SiO2/Si(001) (model 3), Si atom (bonded to 2 O at 1.65 to 1.66 Å and 2 Si at 2.32 to 2.35 Å; 0.7 Å from the defect's centre; 0.9 Å into the Si from the interface) at a regular Si-Si bond with added H (charge -1; 0.5 Å into the Si from the interface) in a stack by HSE (remark: one small model of the interface; the passivant doesn't stay bonded at the defect; the named bond stays whole, and another breaks) => IAO-derived net atomic charge q(Si) in the ground state 1.02 e